DFT results

- AlCr<sub>2</sub>N<sub>3</sub> (P-3m1), neutral V<sub>N</sub>, N-rich: r²SCAN+rVV10 defect formation enthalpy ΔH<sub>f</sub> 2.95 eV
- Ta2O5 (Cmmm): r²SCAN+rVV10 ρ<sub>calc</sub> 6.30 g/cm³, energy relative to competing phases 156 meV/atom, cohesive energy per atom 7.39 eV per atom; vs measured: Ta2O5 (orthorhombic): density 8 g/cm³; Ta2O5 (phase not stated): cohesive energy 7.16 eV per atom (atomization enthalpy at 298 K, from measured heats, thermochemical cycle)
- LiTi<sub>5</sub>N<sub>6</sub> (C2/m): r²SCAN shear modulus 199 GPa, Young's modulus 478 GPa
- InAlSi<sub>2</sub>Se<sub>6</sub> (I4/mcm), H<sub>i</sub>: the study of a defect (r²SCAN+rVV10, against HSE06's band edges) defect formation energy for a midgap Fermi level, minimized over the allowed atomic chemical potentials 1.70 eV
- Sr<sub>2</sub>Pd<sub>5</sub>Pt<sub>2</sub>CuSi<sub>8</sub> (C2): r²SCAN atomic volume 17.8 A^3/atom
- LiInO2 (R-3m): r²SCAN+rVV10 energy relative to competing phases 18 meV/atom
- PbTiO3 (R-3): r²SCAN+U+rVV10 shear modulus 31 GPa, Young's modulus 76 GPa; vs measured: PbTiO3 (P4mm): Young's modulus 81 GPa (298 K)
- Ba<sub>5</sub>Ta<sub>2</sub>O<sub>10</sub> (C2): HSE06 calculated band-gap energy 4.20 eV
- SrY<sub>3</sub>Sc<sub>4</sub>S<sub>8</sub> (P2/m): r²SCAN enthalpy of formation -2.17 eV per atom
- Mn<sub>4</sub>Rh<sub>6</sub>CuAuIn<sub>4</sub> (P2<sub>1</sub>): r²SCAN magnetic moment 1.13 μB/atom
- Pr2SeS2 (I-42d): HSE06+D3 enthalpy of formation -2.35 eV per atom
- KB<sub>4</sub>CN<sub>3</sub> (Cmcm), (001)-oriented surface: r²SCAN γ<sub>surf</sub> 0.39 J/m2
- BiAs<sub>3</sub>O<sub>6</sub> (P2<sub>1</sub>2<sub>1</sub>2<sub>1</sub>): r²SCAN shear modulus 16 GPa, Young's modulus 39 GPa
- UZr<sub>3</sub>C<sub>4</sub> (P2/c), (10-1)-oriented surface: r²SCAN (remark: on (10−1), N next to U, H to C) dissociative chemisorption energy of NH<sub>3</sub> with fragments on neighbouring sites at the r²SCAN level -0.77 eV
- Ag<sub>2</sub>WS<sub>4</sub> (silver tetrathiotungstate) (I-42m): r²SCAN+rVV10 atomic volume 23.9 A^3/atom
- CsPa<sub>3</sub>O<sub>2</sub>N<sub>4</sub> (C2/m), (001)-oriented surface: r²SCAN+rVV10 E<sub>vac</sub> − E<sub>VBM</sub> 1.02 eV
- Ba<sub>5</sub>Ru<sub>6</sub>O<sub>24</sub> (P-1): r²SCAN (remark: the magnetic order is undecided) max. atomic moment 0.79 μB, magnetisation μ<sub>0M</sub> 0.11 T, absolute DOS spin polarization at E<sub>F</sub> 90 %, energetic preference for ferromagnetism over the lowest-lying alternative ordering -1 meV per magnetic atom
- HoScB4 (P6/mmm), (0001) surface: r²SCAN electron work function 3.21 eV
- Hf<sub>4</sub>SbO<sub>6</sub>(AsO<sub>4</sub>)<sub>3</sub> (Cm): r²SCAN magnetic moment 0.00 μB/atom
- Sr<sub>11</sub>Sb<sub>4</sub>Te<sub>5</sub> (Cc): r²SCANh calculated smallest direct gap 2.32 eV, calculated E<sub>g</sub>^SOC 2.12 eV, ρ<sub>calc</sub> 4.69 g/cm³, energy relative to competing phases 44 meV/atom
- CuTaSe<sub>2</sub> (P6<sub>3</sub>mc): r²SCAN shear modulus 51 GPa, Young's modulus 132 GPa
- Er8Os5Cu3 (P4/mmm), neutral Os vacancy: r²SCAN (remark: 4f moments left out) ΔM<sub>tot</sub> per vacancy 0.00 μB
- ScPt<sub>7</sub> (Fm-3m): GGA-PBEsol atomic volume 15.3 A^3/atom
- Cr2VBO6 (Pnma): r²SCAN ρ<sub>calc</sub> 4.66 g/cm³, energy relative to competing phases 4 meV/atom, cohesive energy per atom 6.03 eV per atom
- Zr<sub>9</sub>S<sub>2</sub> (I4<sub>1</sub>/amd): r²SCAN enthalpy of formation -0.69 eV per atom
- Ni<sub>7</sub>Pt<sub>5</sub> (P2): r²SCAN ρ<sub>calc</sub> 14.91 g/cm³, energy relative to competing phases 23 meV/atom, cohesive energy per atom 5.18 eV per atom, D(E<sub>F</sub>) 0.78 per eV per atom
- MgLi2SiTe4 (I-4, tetragonal): HSE06 calculated smallest direct gap 2.66 eV, calculated E<sub>g</sub>^SOC 2.29 eV
- ordered In<sub>0.75</sub>Ga<sub>0.25</sub>P (P-4m2): the study of doping limits (r²SCAN+rVV10, against HSE06's band edges) p-type pinning energy relative to the VBM -0.49 eV, n-type pinning energy below the CBM -0.53 eV
- Ca<sub>2</sub>FeAlO<sub>6</sub> (P2<sub>1</sub>/c): r²SCAN+U bulk elastic modulus 177 GPa
- ZnGa<sub>6</sub>Ge<sub>2</sub>S<sub>14</sub> (C2): r²SCAN atomic volume 21.7 A^3/atom
- Cu<sub>2</sub>CdSnSe<sub>2</sub>S<sub>2</sub> (C2), (100)-oriented surface: the study of adsorption in HSE06+D4 (starting from r²SCAN's structures) CO adsorption energy (HSE06+D4) -0.48 eV
- ordered Sc<sub>0.25</sub>Al<sub>0.75</sub>N (Cmmm), Cu<sub>i</sub>: the study of a defect (r²SCAN, against HSE06's band edges) defect formation energy for a midgap Fermi level, minimized over the allowed atomic chemical potentials 5.16 eV, copper interstitial defect formation energy relative to the pure element, with the Fermi level at midgap 5.16 eV